{"formula": "methylated amorphous SiO2 with 2.8 Si-CH3/nm² and 1.4 OH/nm² (model of SiOCH)", "case": "reaction O-H* + Ru(C6H6)(chd) → O-Ru(C6H6)(chd·H)* (Ru(C6H6)(chd) = (benzene)(1,3-cyclohexadiene)ruthenium) at a full inhibitor layer of (dimethylamino)trimethylsilane (bound by SiMe3(NMe2) + H* → SiC3H9* + C2H7N; 0.7 per nm²), 1.45 nm² surface unit cell, gas-phase pressure of 10 Pa", "xc": "transition-state theory on ωB97M-V//r²SCAN+rVV10", "remark": "not checked against measurements; one patch of a glass that a learned potential made; the product can fall back, so it assumes a further step that takes 1 s; the slab may have a lower form; with estimated vibrations", "log10 of the site-normalized net reaction rate in s⁻¹ at 150 °C, with competing channels neglected": -17.3, "log10 of the site-normalized net reaction rate in s⁻¹ at 250 °C, with competing channels neglected": -14.9, "log10 of the site-normalized net reaction rate in s⁻¹ at 350 °C, with competing channels neglected": -14.8}